DFT results

r2SCAN+rVV10 run on V12MoWMn2 [I4/mmm, no. 139] finished: atomic volume = 13.0 Å³/atom
r2SCAN+rVV10 run on SiSn [Pmna, no. 53] finished: atomic volume = 26.3 Å³/atom